{"compound": "Fe3Si", "space_group": "Fm-3m", "measured": "ordered moment 2.2 μB (D0_3 (AlFe3 type), for Fe, 0 K, C site)", "method": "r2SCAN", "density of states within about 0.2 eV of the Fermi energy [states/eV per atom]": 0.719, "mean Fermi velocity ⟨v_F⟩ [10⁵ m/s]": 4.092, "spin polarization near E_F [%]": -43.13, "max. atomic spin moment m_s [μ_B]": 2.610}
{"compound": "trigonal B2NP", "space_group": "P-3m1", "system": "at 3 GPa", "method": "GFN1-xTB (tight binding)", "density of states within about 0.2 eV of the Fermi energy [states/eV per atom]": 0.143}
{"compound": "tetragonal PrAlSn", "space_group": "I4_1md", "system": "+3% biaxial strain in the (001) plane, other dimensions held", "method": "PBE", "density of states within about 0.2 eV of the Fermi energy [states/eV per atom]": 2.243, "spin polarization near E_F [%]": 83.54, "max. atomic spin moment m_s [μ_B]": 2.176, "E_strain [meV per atom]": 15.10, "mean in-plane normal stress in the tension-positive convention [GPa]": 2.957}
{"compound": "hexagonal Pd2Si", "space_group": "P6_3/mmc", "method": "revPBE", "density of states within about 0.2 eV of the Fermi energy [states/eV per atom]": 0.451}
{"compound": "ZrTe2", "space_group": "P-3m1", "method": "r2SCAN+D3(BJ)", "density of states within about 0.2 eV of the Fermi energy [states/eV per atom]": 0.204, "mean Fermi velocity ⟨v_F⟩ [10⁵ m/s]": 4.013, "G_Hill [GPa]": 20.40, "Young's modulus (Voigt–Reuss–Hill average) [GPa]": 48.83, "C11 [GPa]": 75.58, "C12 [GPa]": 15.11}
{"compound": "tetragonal La2TiFeO6", "space_group": "P4/mmm", "method": "revPBE", "density of states within about 0.2 eV of the Fermi energy [states/eV per atom]": 0.393, "spin polarization near E_F [%]": -57.65}
{"compound": "monoclinic Ti2IrPtSi4", "space_group": "Pm", "system": "+1.5% biaxial strain in the (100) plane", "method": "LDA", "density of states within about 0.2 eV of the Fermi energy [states/eV per atom]": 0.475, "E_strain [meV per atom]": 5.895, "mean in-plane normal stress in the tension-positive convention [GPa]": 4.434}
{"compound": "hexagonal close-packed Pd", "method": "PBE", "density of states within about 0.2 eV of the Fermi energy [states/eV per atom]": 2.458, "mean Fermi velocity ⟨v_F⟩ [10⁵ m/s]": 2.133}
{"compound": "monoclinic PdNiIn2", "space_group": "P2_1/m", "method": "LDA", "density of states within about 0.2 eV of the Fermi energy [states/eV per atom]": 0.472}
{"compound": "hexagonal TaGe", "space_group": "P6_3/mmc", "method": "PBEsol", "density of states within about 0.2 eV of the Fermi energy [states/eV per atom]": 0.808, "mean Fermi velocity ⟨v_F⟩ [10⁵ m/s]": 4.230}
{"compound": "BiAlPAs", "space_group": "Pmm2", "method": "PBE", "remark": "doubtful", "density of states within about 0.2 eV of the Fermi energy [states/eV per atom]": 0.185}
{"compound": "hcp Mg", "space_group": "P63/mmc", "system": "at 1.5 GPa", "method": "PBE", "density of states within about 0.2 eV of the Fermi energy [states/eV per atom]": 0.421, "unscreened plasma energy averaged over polarisation directions [eV]": 7.727, "ħω_p,ab [eV]": 7.549, "Drude plasma energy ħω_p along the c axis [eV]": 8.073, "orientationally averaged ρλ figure of merit [10⁻¹⁶ Ω m²]": 9.454, "basal-plane ρλ [10⁻¹⁶ Ω m²]": 9.760}
{"compound": "orthorhombic Ti2CuAl", "space_group": "Cmmm", "system": "+3.6% uniaxial strain along [100], other dimensions held", "method": "PBEsol", "density of states within about 0.2 eV of the Fermi energy [states/eV per atom]": 1.121, "mean Fermi velocity ⟨v_F⟩ [10⁵ m/s]": 2.790, "E_strain [meV per atom]": 7.866, "applied uniaxial stress (σ > 0 for tension) [GPa]": 5.353}
{"compound": "rhombohedral ordered NiGe0.25Si0.75", "space_group": "R3", "system": "+1.5% biaxial strain in the (0001) plane", "method": "PBE", "remark": "doubtful", "density of states within about 0.2 eV of the Fermi energy [states/eV per atom]": 0.351}
{"compound": "orthorhombic RhCo3", "space_group": "Cmmm", "method": "PBEsol", "density of states within about 0.2 eV of the Fermi energy [states/eV per atom]": 1.328, "mean Fermi velocity ⟨v_F⟩ [10⁵ m/s]": 2.823, "spin polarization near E_F [%]": -56.58, "max. atomic spin moment m_s [μ_B]": 1.908}
{"compound": "tetragonal SrNi2Ge2", "space_group": "I4/mmm", "method": "AM05", "density of states within about 0.2 eV of the Fermi energy [states/eV per atom]": 0.648}